Calculated properties

Within Ziman's formula (on r2SCAN's electron-phonon coupling, with PBEsol's spin-orbit correction), tetragonal BaAgInSn<sub>2</sub> (space group I4mm) is found to have a (1/ρ)(dρ/dT) of the phonon-limited resistivity at 300 K in r2SCAN with any SOC correction of 0.341 % per K.